[RPBE//rev-vdW-DF2] atomic H adsorbed on Al-terminated RuAl(100) precovered with 1.9 chd per nm², 1.61 nm² cell, chd: 1,3-cyclohexadiene (remark: the same calculation in rev-vdW-DF2 missed its lab check on clean surfaces; the program warned about an electronic state): formation energy referenced to gas-phase H2 = -0.05 eV
[HSE06] ordered Hf0.5Zr0.5O2 [Pc, #7], scandium-hydrogen pair (Sc(Hf)–H(i)), polar orthorhombic phase, Hf and Zr in alternate (001) planes, charge +1, spin 1/2, about C1 symmetry, nucleus: H with 1 O at 0.98 Å, 1 Sc at 2.28 Å and 1 Zr at 2.49 Å, part of the defect, 3.14 Å from the atom with the most spin: A_iso(¹H) = -0.24 MHz, axial component b of the ¹H hyperfine tensor (with A∥ = a + 2b) = 1.97 MHz, net spin within the atom's Voronoi cell = 0.000 electrons
[RPBE//r2SCAN+rVV10] N-adsorbed W(110) (θ = 10.6 N/nm², initially adsorbate-free surface), reaction NH3(g) → N(surface) + 3/2 H2(g), A = 0.85 nm² per surface cell (remark: r2SCAN+rVV10 missed its lab check; a rebuilt layer, which a real surface needn't reach): avg. reaction energy, zero to current coverage = -0.38 eV
[rev-vdW-DF2] N in a subsurface interstitial site of stepped Ru(10-15), nitrogen overlayer of 9.9 atoms/nm² (10 per cell), most loosely bound atom at its most stable interstitial site 2.15–4.3 Å deep, others left adsorbed (remark: this method missed its lab check on pure metals; reference state: metastable, as a structure with two adatoms bonded lies lower): energy relative to the N adatom = 0.99 eV
[harmonic transition-state theory on r2SCAN+rVV10//rev-vdW-DF2] reaction H2O* → OH* + H* on Si-terminated PtSi(011) (axes b < a < c) precovered with 15.8 Si per nm², lateral cell area: 1.58 nm² (remark: the same calculation in rev-vdW-DF2 missed its lab check on clean surfaces' barriers; the surface itself rearranges; the layer rearranges into a lower form than its reference; an adsorbed state may be short-lived; the search may have missed a lower arrangement of the layer): common logarithm of the rate constant of the back reaction in s⁻¹ per site, at 300 °C and unit coverages = -2.8
[HSE06 on r2SCAN+rVV10 geometries] wurtzite AlN with Mg on 25% of the cation sites and Ta on 12.5% of the cation sites, (0001) film at -3% biaxial strain, one quasi-random Al30Mg12Ta6N48 cell, uniform polarization reversal through the layered hexagonal structure: theoretical band gap (at the transition state) = 1.68 eV
[HISS] diamond cubic elemental silicon, platinum-fluorine pair (Pt(Si)–F(i)), total spin moment of 0 μB in the +1 charge state and 1 μB in the 0 charge state, with a metastable structure in the +1 charge state (remark: such values missed their lab check): vertical luminescence energy for conduction-band electron capture, initial defect charge +1 = 0.58 eV, vertical photoionisation energy for electron release from charge state 0 = 0.84 eV, vertical emission energy for radiative capture of a hole by the defect in charge state 0 = 0.58 eV, vertical photoionization energy for hole emission from charge state +1 = 0.84 eV
[rev-vdW-DF2] Cu(hfac)(cod) adsorbed on Al-terminated θ-CuAl2(001) precovered with 3.8 C2H5 per nm², 1.83 nm² cell, cod: 1,5-cyclooctadiene, hfac: hexafluoroacetylacetonate (remark: the layer rearranges into a higher form than its reference, and a lower one may exist; an adsorbed state may be short-lived; it may split as it lands): minimum adsorbate–surface Cu–Al distance = 2.44 Å, minimum adsorbate–surface O–Al distance = 1.81 Å, minimum adsorbate–surface C–Al distance = 2.22 Å, longest Cu-C bond length in the adsorbate = 2.17 Å, d_max(C-C) within the adsorbate = 1.55 Å, longest O-C bond length in the adsorbate = 1.44 Å
[r2SCAN ΔSCF] monoclinic HfO2(010) between TiN(001) electrodes, Ti atom (bonded to 1 C at 1.95 Å and 5 N at 2.08 to 2.21 Å; bonded to the added C; in the electrode's outer plane) at interstitial C (2.1 Å into the monoclinic HfO2(010) from the electrode's outer plane) in a stack (remark: atoms' shifts narrowly missed their lab check; one small model of the interface; the stack has a lower, rebuilt form; includes a wider rearrangement of the stack; atoms move off their sites): Fermi-level-referenced Ti 2p3/2 binding energy (calibrated with one measured line) = 455.37 eV, Ti 2p XPS chemical shift from the mean line of the electrode interior in the defect-free stack = 0.27 eV
[HSE06] alpha-quartz germanium(IV) oxide [P3_121, #152], hafnium-silicon pair (Hf(Ge)–Si(Ge)), charge +1, spin 1/2, about C1 symmetry, nucleus: Hf with 4 O at 1.90 to 2.10 Å, part of the defect, 2.1 Å from the atom with the most spin (remark: HSE06, which gave the structure, may spread the hole too far): net spin within the atom's Voronoi cell = -0.017 electrons, s contribution to the site's PAW-sphere spin magnetisation = -0.001 electrons, d contribution to the site's PAW-sphere spin magnetisation = -0.018 electrons
[HSE06 on r2SCAN geometries] amorphous ternary oxide containing indium and zinc in a mole ratio of 1 to 1, Zn atom (bonded to 4 O; 3.90 Å from the defect) at an O vacancy (charge +2; the missing O was bonded to 4 In; nearest metals In at 1.7 Å, In at 2.5 Å, In at 2.7 Å, In at 2.7 Å and Zn at 3.5 Å) (remark: such values missed their lab check; a learned potential made the glass; the structure isn't a minimum in HSE06): ⁶⁷Zn quadrupole coupling constant (C_Q) = 23.6 MHz
[RPBE//r2SCAN+rVV10] F-adsorbed Rh(111) (θ = 12.1 F/nm², initially adsorbate-free surface), removal of one surface atom as RhF3(g), A = 0.75 nm² per surface cell (remark: not checked against measurements; a rebuilt layer, which a real surface needn't reach; an upper bound; r2SCAN+rVV10's magnetism here may be an artefact): lowest removal energy found among the sites, with any ligands supplied by the surface = 1.14 eV
[r2SCAN ΔSCF on r2SCAN+rVV10 geometries] bare, unpassivated (001) surface of the C54 polymorph of TiSi2, C atom (bonded to 3 H and N; one of 8 alike) of intact adsorbed Ta(NMe2)5, surface coverage 0.64 nm⁻² (remark: not checked against measurements; the thin slab distorts; the surface is metastable, as it has a lower form; at best metastable, as a reacted form is lower): initial-state part of the C 1s shift (relative to C bonded to 3 H and N in gaseous Ta(NMe2)5, after adding the adsorbate-free surface's work function) = 0.84 eV
[r2SCAN+rVV10//rev-vdW-DF2] breakdown of OC(O)CCO already adsorbed on iridium (100) into CC(O)O* and CO* (remark: not checked against measurements): ΔrE for separately adsorbed species = -0.98 eV
[r²SCAN] carborundum [P6_3mc, #186], (10-10) surface, 6H polytype, 16.0 Å slab, relaxed in the 1×1 cell, a cut that shares one atomic plane's atoms between the two sides, with Si and C outermost on both sides, for the Si atom 0.69 Å below the outermost atom (remark: may depend on the slab's thickness): outward relaxation relative to the bulk-terminated position = 0.10 Å, in-plane displacement from the bulk position = 0.00 Å, Bader charge = 2.81 e, shortest Si-C interatomic distance = 1.823 Å, atomic magnetic moment = 0.02 Bohr magnetons
[PBEsol] hydroxylated α-cristobalite SiO2(101) (single silanols, 4.9 OH/nm²), band of the symmetric Si-H stretch of SiH2 bonded to Cl and O (one mode per cell) at the reacting site after the step O-SiMe3* + SiH2Cl2 → O-SiH2Cl* + SiMe3Cl (earlier: SiMe3(NMe2) binds at O-H and loses NMe2 as HNMe2), A_cell = 1.6 nm² (remark: the product may have lower forms): mean internuclear distance r of the bonds taking part in the stretch = 1.488 Å
[PBEsol on HSE06 geometries] wurtzite gallium mononitride, manganese-oxygen pair (Mn(Ga)–O(N)), charge +1, spin 2, about Cs symmetry, nucleus: Ga with 4 N at 1.94 to 1.97 Å, 3.18 Å from the atom with the most spin, mean of 2 alike (remark: the isotropic part lacks core polarization): Fermi contact term for ⁶⁹Ga = 19.8 MHz, ⁶⁹Ga anisotropic hyperfine parameter b (A∥ = a + 2b) = 1.47 MHz
[harmonic transition-state theory on RPBE//rev-vdW-DF2] the reaction SiH3CH3* → CH3* + SiH3* on Si-terminated CoSi2(111) precovered with 0.7 iPr-dad per nm², 1.49 nm² cell, iPr-dad: 1,4-diisopropyl-1,4-diazabutadiene: common logarithm of the rate constant of the back reaction in s⁻¹ per site, at 300 °C and unit coverages = -10.4, decadic logarithm of the reactive sticking coefficient at 300 °C in the absence of blocking by the layer = -24.0
[r²SCAN] inverse spinel dizinc stannate [P4_122, #91], nickel at the tin position (Ni(Sn)): nickel Bader net charge at a total defect charge of 0 = 1.55 e, nickel Bader net charge at a total defect charge of -1 = 1.44 e, nickel Bader net charge at a total defect charge of -2 = 1.28 e
[r2SCAN ΔSCF on r2SCAN+rVV10 geometries] β-Si3N4 (0001) surface without adsorbates, surface Si atom (bonded to 3 N, and to C of the adsorbate; 0.2 Å below the adsorbate-free surface's top heavy atom) beside reacted SiMe2(NMe2)2 (split into C6H17N2Si (on N and Si) and H (on N)), surface coverage 0.67 nm⁻² (remark: its lab check passed, but had no case like this; the surface is metastable, as it has a lower form; other products may be lower): Si 2p3/2 binding energy (referenced to the vacuum level of the adsorbate-free surface, calibrated to one measured line) = 106.14 eV, binding energy offset of the silicon 2p3/2 photoemission peak from the substrate's own peak = -0.67 eV, Si 2p3/2 XPS shift due to initial-state effects, measured from the substrate's own peak = -0.60 eV, Si 2p3/2 XPS shift due to final-state effects, measured from the substrate's own peak = -0.07 eV
[HSE06//r2SCAN+rVV10] H-terminated Ge(100)-(2×1) (one H on each dimer atom) after adsorption of 12.5 O per nm², reaction H2O(g) → O(surface) + H2(g), A = 1.28 nm² per surface cell (remark: r2SCAN+rVV10 missed its lab check on metals; a rebuilt layer, which a real surface needn't reach): avg. reaction energy, zero to current coverage = 0.00 eV
[r²SCAN] In-Ga-Zn oxide (amorphous, 4:1:1 metal atomic ratio), In atom (neighbours O at 2.02, 2.03, 2.03 and 2.14 Å; nearest metal In at 3.35 Å; 3.93 Å from the defect) at an O vacancy holding one H (charge 0; as H on metal; the missing O was bonded to 3 In; nearest metals Ga at 2.0 Å, In at 2.3 Å, In at 2.3 Å, In at 2.6 Å and In at 3.7 Å) (remark: a learned potential made the glass; the structure isn't a minimum in HSE06; it may ionize in a larger cell; this form is never the stable one in HSE06): atomic s spin population ρs in the PAW sphere = 0.004 electrons, p-orbital spin population in the atom's PAW sphere = 0.004 electrons, net spin of d character in the atom's projector augmented-wave sphere = 0.001 electrons
[ωB97M-V/SMD//B3LYP-D4] H3PO4 attack on a Hf(OH)F2-OHf(OH)3 cluster representing HfO2 with Hf–O bond rupture in aqueous medium, 3 additional explicit waters, etchant concentration 1 mol/L, via initial coordination of the entering group to the metal (remark: this method missed its lab check; no saddle was found, so a constrained structure stands in for it; includes the metal's uptake of water; the metal may hold too few waters; forms with a further bridge, which can be much lower, were left out): electronic energy of the hafnium–oxygen bond cleavage transition state (TS3) referenced to the infinitely separated reactants = -198.1 kJ mol⁻¹
[r²SCAN] heavily Mg-doped InAlP2 (P-4m2) with 3.12% substitution on the In sublattice (3.4×10²⁰ cm⁻³), neutral dopants arranged periodically in an ordered alloy, cell fixed to the undoped r2SCAN cell (remark: the same calculation in HSE06 missed its lab check): relative change in the optical effective mass due to spin-orbit coupling for the undoped host at the same hole density in the rigid-band approximation = 3 %